DFT-PBEsol predicts that a neutral O-site vacancy in WTlOBr4 (space group No. 12) (28-atom cell) has an electronic density of states near the Fermi level (within about 0.4 eV) of 0.592 states/eV per atom. DFT-r2SCAN predicts that the (110) face of inverse Heusler Mn2FeAl (space group No. 216) (6.0 Å film) (remark: doubtful) has an E_vac − EF of 4.41 eV. DFT-HSE06 predicts that substitutional Zr on the Ti site in TiWRu3Co3 (space group No. 115) (1 in 4) has an energy of substitution of 0.28 eV. DFT-r2SCAN gives MnCoSn4 (space group No. 97) an electronic density of states near the Fermi level (within about 0.2 eV) of 0.560 states/eV per atom, an electron spin polarization in an energy window around EF of -20.82 % and a maximum site-projected spin moment of 3.457 μ_B. rVV10 predicts that the (100) face of UAsS (space group No. 129) (9.5 Å film) (remark: doubtful: the cell isn't fully relaxed) has a magnetization M of 0.85 μB/atom. DFT-PBEsol predicts that a neutral Ag vacancy in MgAgCl3 (space group P21/m) (40-atom cell, from the pure elements) has a formation enthalpy of 0.91 eV. DFT-PBEsol predicts that Y6As4PBi (space group No. 12) has an electronic density of states near the Fermi level (within about 0.4 eV) of 0.159 states/eV per atom and a formation energy referenced to the C2/m phases of Y6As5Bi and Y6P5Bi of 0.450 meV atom⁻¹. DFT-r2SCAN predicts that CaZn (space group No. 221) has a lattice parameter along the a axis of 3.653 Å, a ρ of 3.594 g cm⁻³, an average nearest-neighbor distance of 3.163 Å and a separation of the closest pair of atoms of 3.163 Å. When CaZn (CrB type, Cmcm) is measured, the density is 3.23 g/cm³ (X-ray density, X-ray diffraction). PBEsol+DMFT gives a neutral Cr-site vacancy in Rb2CrF5 (space group No. 123) (32-atom cell) a maximum long-time d-shell magnetic moment in the paramagnetic phase of 2.882 μ_B and a largest equal-time local magnetic moment of any d shell of 3.022 μ_B. r²SCAN+rVV10 gives δ-Al3Ni2 a volume of 13.4 Å³ per atom. MACE-MPA-0 (machine-learned potential) gives CoAl12 (space group No. 204) a polycrystalline P-wave velocity of 6.430 km s⁻¹, a vt (polycrystal) of 3.334 km s⁻¹ and a Debye temperature from elastic constants of 441.8 K. DFT-PBEsol gives substitutional F on the N site (next to 4 Hf, 1 Nb and 1 Zr) in HfZr3NbN5 (space group No. 107) (1 in 25) an electronic density of states near the Fermi level (within about 0.4 eV) of 0.325 states/eV per atom.